Computed values

| Crystal | System | Functional | Remark | Core-level Al 2p3/2 binding-energy shift (relative to the substrate's own line) [eV] |
|---|---|---|---|---|
| am-Al₂O₃ with a surface F concentration of 7.2 at./nm² | surface Al atom (bonded to F and 4 O, and to N of the adsorbate; 1.7 Å below the adsorbate-free surface's top heavy atom) beside intact adsorbed HNMe2, surface concentration Γ = 0.90 nm⁻² | HSE06 ΔSCF on r²SCAN+rVV10 geometries | its lab check passed, but had no case like this; one small patch, and a learned potential made the glass; the surface is metastable, as it has a lower form | 0.38 |